First-principles data

crystal, case, method, remark, result
reactant complex of the gas-phase ligand exchange WOF4 + Al(N(CH3)2)3 → WO(N(CH3)2)F3 + Al(N(CH3)2)2F, S = 0, r²SCAN-D4//ωB97X-D3(BJ), not checked against measurements, enthalpy at 298 K with respect to the infinitely separated reactants -140.6 kJ/mol
"atomic O on NbSi2(10-12), Si termination, precovered by 11.7 O per nm²", slab area 1.53 × 10⁻¹⁴ cm² per cell, rev-vdW-DF2, this method missed its lab check on clean surfaces; the surface itself rearranges; the layer has a lower arrangement that the search missed; may include a further rebuilding of the surface, "formation energy relative to H2O(g) and H2(g) -1.54 eV; E_ads − E_ads(clean surface), positive if weaker -0.09 eV"